Computed values

With r2SCAN, we obtain for VPdAu in Pmmm, orthorhombic (periodic 1/1 multilayer) a volume of 15.0 Å³/atom.

Calculations on Co2InS2 in I4/mmm with PBEsol yield a net magnetic moment of 0.32 μB/atom.

With r2SCAN, we obtain for U<sub>2</sub>CuAuSn<sub>2</sub> in P-6m2, hexagonal (periodic 1/1 multilayer) a volume of 21.1 Å³/atom.

Calculations on PtSi<sub>2</sub> in Fm-3m, cubic with HSE06 yield a density of states within about 0.4 eV of the Fermi level of 0.215 states/eV per atom.

With rev-vdW-DF2, we obtain for BaCdBiH in P4/nmm, tetragonal a reflectance at 589 nm of 50.40 %, a refractive index at 589 nm of 4.786, an extinction coefficient at 589 nm of 2.263, a refractive index at 193 nm of 0.817 and an extinction coefficient at 193 nm of 1.587.

Calculations on TiNbIr2SiGe in P-6m2 (2 + 2 superlattice) with N12-SX yield a computed band gap of 0.00 eV.

Calculations on NbCoNi<sub>4</sub> in F-43m, cubic with PBEsol yield a net magnetic moment of 0.30 μB/atom.

With revTPSS, we obtain for RuAl<sub>2</sub> in Pnma, orthorhombic (remark: doubtful: it includes the strain energy of another functional's geometry) a formation energy of -0.60 eV/atom.

Calculations on ordered Sc<sub>2</sub>ZnSe<sub>0.5</sub>S<sub>0.5</sub> in C2/m, monoclinic (periodic 2/2 multilayer) with PET-MAD-S 1.6 (machine-learned potential) yield a formation energy of -1.17 eV/atom.

With rVV10, we obtain for a sheet of ordered Ga<sub>0.5</sub>Al<sub>0.5</sub>Se<sub>0.5</sub>S<sub>0.5</sub> (180°-twisted bilayer, Se-on-Se stacking) (remark: doubtful) an ionization energy of 5.16 eV.

With PBEsol, we obtain for Zr8Rh2FeNi in P4212 (2 + 2 superlattice) a density of states within about 0.4 eV of the Fermi level of 1.231 states/eV per atom.

With HSE06, we obtain for LaAuO<sub>3</sub> in Ama2, orthorhombic a median energy of the optical transitions of 8.171 eV.